Calculated properties

ferberite (iron tungstate) by DFT-r2SCAN -> net magnetic moment 0.7 μB/atom
tetragonal Co4Pt3 intermetallic (I4/mmm), (100) surface plane, 4.0 Å thick film by DFT-PBEsol -> net magnetic moment 1.3 μB/atom